Crystal; Space group; Case; Theory; Remark; Result
Zr6Se3S; Amm2; -; HSE; -; formation energy -1.25 eV per atom
PBr5; No. 57; neutral phosphorus vacancy defect, Br-rich case, periodic cell with 48 atoms; LDA; doubtful: it includes the strain energy of another functional's geometry; formation energy -1.62 eV
WMo2Se4Te2; -; sheet; optB86b-vdW; doubtful; E_vac − E_CBM 4.28 eV
InAlPSb; No. 156; -; r²SCAN; -; near-Fermi-level density of states (DOS, window half-width ≈ 0.4 eV) 0.059 states/eV per atom
Ba4Mg4Si3Ge; No. 6; -; r²SCAN; -; "ρ 3.982 g cm⁻³; average nearest-neighbor distance 3.019 Å; lattice constant a 8.224 Å; length of lattice vector b 4.790 Å; cell length c 8.505 Å; conventional-cell β 90.23 deg"
HfPd14Ag intermetallic; No. 123; neutral palladium vacancy defect (site 1 of 5), 32 atoms per supercell; r2SCAN+SOC; -; near-Fermi-level density of states (DOS, window half-width ≈ 0.4 eV) 1.005 states/eV per atom
Rh3Zn2Sb; P-3m1; -; PET-OMAD-S (machine-learned potential); -; "stiffness matrix element C44 38.83 GPa; Poisson's ratio (Voigt–Reuss–Hill average) 0.379; longitudinal sound velocity vl (polycrystalline) 4.707 km/s; transverse wave speed cT in a polycrystalline solid 2.077 km/s; θD from elastic constants 287.9 K"
MgHgZn2Se4; I-42m; Cu substituting for Zn, 1 in 8; B3LYP; -; "calculated maximum gap around the Fermi energy 1.310 eV; calculated HOMO-LUMO energy gap ΔEHL 0.000 eV"